Calculated properties

With DFT (PBEsol), we obtain for tetragonal ordered Ti5Zn4In0.5Ga0.5 [#139] a density of states within about 0.4 eV of the Fermi level of 0.964 states/eV per atom.

Calculations on monoclinic MnO4 [#10] (ferromagnetic configuration) with rev-vdW-DF2 yield a density of states within about 0.4 eV of the Fermi level of 0.431 states/eV per atom, a spin polarisation near the Fermi level of 55.52 % and a largest spin moment on one atom of 2.083 μB.

Calculations on Mn3NP [Cmcm] (spins ferromagnetic) with r2SCAN+rVV10 yield a density of states within about 0.4 eV of the Fermi level of 0.568 states/eV per atom, a spin polarisation near the Fermi level of 7.02 % and a largest spin moment on one atom of 2.776 μB.

Calculations on Ba4TeSI2 [Imma] with r2SCAN meta-GGA yield a density of states within about 0.4 eV of the Fermi level of 0.449 states/eV per atom and an energy relative to the P2/m order of 4.424 meV/atom.

Calculations on triclinic C12H8Br2AuN4 [#2] with DFT-LDA (remark: doubtful: a missing or small moment may come from starting with too little spin, or none) yield a density of states within about 0.4 eV of the Fermi level of 0.105 states/eV per atom.

With r2SCAN+D3(BJ), we obtain for trigonal In3Al3P5Sb [#156] a density of states within about 0.4 eV of the Fermi level of 0.067 states/eV per atom.

With DFT-LDA, we obtain for Cu5BiO5 [C2/m] a density of states within about 0.4 eV of the Fermi level of 0.590 states/eV per atom.

Calculations on ZrTa2Fe3 [P4/mmm] (no spin) with DFT-LDA yield a density of states within about 0.4 eV of the Fermi level of 1.001 states/eV per atom.

With TASK, we obtain for monoclinic C6H8P8S8 [#12] (at a pressure of 3 GPa) a density of states within about 0.4 eV of the Fermi level of 0.137 states/eV per atom.

Calculations on rhombohedral ordered Ge0.5Sn0.5Pb3C3 [#160] with r2SCAN meta-GGA yield a density of states within about 0.4 eV of the Fermi level of 0.251 states/eV per atom.

With r2SCAN-L, we obtain for trigonal Ir2CoNiSi2 [#156] a density of states within about 0.4 eV of the Fermi level of 0.565 states/eV per atom.

Calculations on orthorhombic Sn2Si4C5Ge [#25] with r2SCAN-L yield a density of states within about 0.4 eV of the Fermi level of 0.060 states/eV per atom.